Computed values

rhombohedral MoS<sub>2</sub>, C<sub>i</sub> defect; DD-RSH-CAM (remark: a lower state may be missing; this method missed its lab check); acceptor ionization energy (0/-1): 0.57 eV; (0/-1) defect level below the bottom of the conduction band: 0.75 eV; (-1/-2) defect level above the top of the valence band: 1.00 eV; (-1/-2) defect level below the bottom of the conduction band: 0.32 eV